First-principles data

When the gas-phase dissociative ionization e⁻ + SnH3(SMe) → SnH3 + SMe⁺ (rearranged) + 2 e⁻ is calculated with r2SCAN-D4//ωB97X-D3(BJ) (remark: not checked against measurements), the thermochemical threshold energy at 0 K is 10.75 eV.

We ran PBEsol on r2SCAN geometries on tungsten substituting for aluminum in AlIr in Pm3̄m (remark: not checked against measurements; may not be converged with the cell's size) and found that its solution energy (against bulk W and bulk Al) is 4.06 eV.

When the first transition state for Si-O bond cleavage by F⁻ in the SiO₂ cluster model Si(OH)₂F-OSiH₃ in water (6 further explicit waters, etchant at 1 mol/L, associative path; at this point: Si-F forms) is calculated with B3LYP-D4/C-PCM, the Si-O distance (bond to the leaving group) is 1.630 Å, the magnitude of the imaginary frequency is 184 cm-1, the Si-F distance (forming bond) is 2.331 Å and the angle between the forming bond and the bond to the leaving group is 79 degrees.

We ran ωB97M-V/SMD//B3LYP-D4 with no outer waters on the [GeCl₂(H₂O)] species in an aqueous medium (S = 0 state in trigonal-pyramidal geometry) and found that its HOMO energy is -9.324 eV, its LUMO energy (may be a diffuse state) is 0.698 eV, its continuum solvation energy is -77.6 kJ/mol and its dipole moment is 8.83 D.